Computed values

Compound	Case	Functional	Co IAO atomic charge [e]	Mean intrinsic atomic orbital charge per oxalate ligand [e]	Average H2O ligand charge (IAO) [e]	Most positive IAO partial charge among the hydrogen atoms [e]
aqueous [Co(C2O4)2(H2O)2]⁻	octahedral, singlet, ligand bound by 4 carboxyl O; ligand, in any protonation state: oxalate	ωB97M-V/SMD//B3LYP-D4 with no outer waters	1.45	-1.41	0.18	0.447